Crystal & Space group & Case & Theory & Remark & Principal ¹⁷O hyperfine value (smallest in size) [MHz] & Principal ¹⁷O hyperfine value (middle in size) [MHz] & Principal ¹⁷O hyperfine value (largest in size) [MHz] & Core-polarization part of the isotropic ¹⁷O hyperfine coupling [MHz] \\
\hline
HfO2 & Pca21 & Si on Hf's site next to interstitial O, charge +1, spin 1/2, about C1 symmetry, nucleus: O with 1 O at 1.31 Å, 1 Si at 1.81 Å and 1 Hf at 2.87 Å, part of the defect and with the most spin & HSE06 hybrid DFT & the electron may be partly the host's own & 44.6 & 47.6 & -258 & 84.8 \\
monoclinic Ga$_2$O$_3$ & - & Hg$_{Ga}$, charge +1, spin 1, on the Ga site with 6 O at a mean 2.00 Å, about Cs symmetry, nucleus: O with 3 Ga at 1.89 to 2.08 Å and 1 Hg at 2.20 Å, 2.2 Å from the atom with the most spin, mean of 2 alike & HSE06 hybrid DFT & - & -4.81 & -4.88 & -55.1 & 14.2 \\
monoclinic ZrO$_2$ & - & Os$_{Zr}$, charge +2, spin 1, about C1 symmetry, nucleus: O with 1 Os at 2.09 Å, 3 Zr at 2.23 to 2.34 Å and 2 O at 2.38 to 2.39 Å, 2.09 Å from the atom with the most spin & HSE06 hybrid DFT & - & -0.95 & -4.01 & 8.32 & -0.80 \\
sapphire (Al$_2$O$_3$) & - & La$_{Al}$-O$_{i}$ complex, charge +1, spin 1/2, about C1 symmetry, nucleus: O with 1 O at 1.32 Å, 1 Al at 1.78 Å and 1 La at 2.56 Å, part of the defect and with the most spin & HSE06 hybrid DFT & - & 52.2 & 53.3 & -224 & 76.4 \\
cubic Y2O3 & Ia-3 & Ge on Y's site next to a vacancy of O, charge -2, spin 1/2, on the Y site with 6 O at a mean 2.28 Å, about C1 symmetry, nucleus: O with 4 Y at 2.19 to 2.32 Å, 3.43 Å from the atom with the most spin & HSE06 hybrid DFT & - & -7.52 & -7.72 & -14.9 & 1.67 \\
ZrHfO$_4$ & Pc & F$_{O}$-F$_{O}$ complex, polar orthorhombic phase, Hf and Zr in alternate (001) planes, charge +1, spin 1/2, on the O site with 1 Hf and 2 Zr at a mean 2.11 Å and the O site with 2 Hf and 1 Zr at a mean 2.11 Å, about C1 symmetry, nucleus: O with 2 Hf at 2.02 to 2.15 Å and 1 Zr at 2.14 Å, 3.52 Å from the atom with the most spin & HSE06 hybrid DFT & this charge is never the stable one & -14.5 & -14.6 & -21.8 & 1.51 \\
α-quartz SiO$_2$ & - & Ge$_{Si}$-S$_{O}$ complex, charge -1, spin 1/2, about C1 symmetry, nucleus: O with 1 Si at 1.59 Å and 1 Ge at 1.81 Å, 1.81 Å from the atom with the most spin & HSE06 hybrid DFT & a lower, rearranged state exists & -31.2 & -31.7 & -45.8 & 2.85 \\
zircon-type HfSiO$_4$ & - & B$_{Si}$-H$_{i}$ complex, charge -1, spin 1/2, about C1 symmetry, nucleus: O with 1 Si at 1.65 Å and 2 Hf at 2.08 to 2.26 Å, 2.79 Å from the atom with the most spin & HSE06 hybrid DFT & this charge is never the stable one & -39.0 & -39.1 & -60.8 & 5.06 \\